First-principles data

* Mo2C (dimolybdenum carbide) in Pnnm, orthorhombic, (010) face, 7.8 Å slab: HSE06 hybrid DFT electron work function 3.64 eV [experiment: Mo2C (phase not stated): work function = 4.74 eV]
* Ta3B2, (101) film, about 9 Å thick, with V for the outermost Ta: GGA-PBEsol electron work function 4.14 eV
* Sr3AgIn, (001) film, about 11 Å thick ({110} on the underlying tetragonal axes): GGA-PBEsol electron work function 2.92 eV
* Ti4WGe3 in I4/mcm, (101) surface, 11.3 Å film: HSE06 hybrid DFT electron work function 3.92 eV
* ScS (scandium monosulfide) in P63/mmc, hexagonal, (10-10) face, 9.2 Å slab: HSE06 hybrid DFT electron work function 3.45 eV
* SnV(001) in I4/mmm, tetragonal, 14.8 Å slab: GGA-PBEsol electron work function 4.40 eV
* TaHf2Ge6(001) in C222, orthorhombic, 20.7 Å slab: HSE03 electron work function 3.86 eV
* VSe5 in Cmcm, sheet, 2 layers: HSE06+D3(BJ) electron work function 4.42 eV
* Ta5Se2, neutral V_Ta defect (next to 14 Ta) in a sheet, supercell of 28 atoms: AM05 electron work function 3.81 eV
* IrFe5(101) in P4/mmm, tetragonal, 10.7 Å slab: optB88-vdW electron work function 3.93 eV
* Ru2V5(100) in C2/m, monoclinic, 13.9 Å slab: HISS electron work function 3.87 eV
* CoIr2Sc3(010) in Cmmm, orthorhombic, 13.4 Å slab: r2SCAN+rVV10 electron work function 4.25 eV
* FeCuCa2O3S, (100) slab, ≈8 Å thick, Fe → Mn substitution at the outermost Fe sites: GGA-PBEsol electron work function 3.58 eV
* YZrP2 in R-3m, (10-10) surface, 8.8 Å film: rev-vdW-DF2 electron work function 4.07 eV
* MoAlZrN3(110) in I4mm, tetragonal, 6.5 Å slab: r2SCAN meta-GGA electron work function 2.98 eV
* ScTe4(101) in P4/mcc, tetragonal, 9.7 Å slab: GGA-PBEsol electron work function 5.06 eV
* Mo2W3(0001) in R-3m, rhombohedral, 13.6 Å slab: r2SCAN+rVV10 electron work function 4.35 eV
* SnNb2Hf(100) in P21/m, monoclinic, 12.7 Å slab: GGA-PBEsol electron work function 3.94 eV
* RhCu3Ga3 in P63/m, (0001) surface, 8.2 Å film: HISS electron work function 4.74 eV
* V in Im-3m, (111) surface, 16.2 Å film: HSE06 hybrid DFT electron work function 3.98 eV [experiment: V (Im-3m): work function = 4.44 eV (contact potential)]
* Nb3MoRu2 in P4/mmm, (110) surface, 4.5 Å film: r2SCAN meta-GGA electron work function 4.37 eV
* CmPd3, (111) slab, with a thickness of about 7 Å: GGA-PBEsol (remark: not the ground state) electron work function 4.09 eV
* TlCaTeI in R3m, rhombohedral, free-standing 2D crystal, number of layers: 3: r2SCAN meta-GGA (remark: doubtful) electron work function 6.12 eV
* GaIrTiMg(110) in F-43m, cubic, 6.6 Å slab: r2SCAN meta-GGA electron work function 4.08 eV